Calculated properties

DFT-PBEsol gives Ta2Nb3 (Fmmm) a lowest optical phonon frequency at Γ (imaginary shown as negative) of 53.87 cm^-1.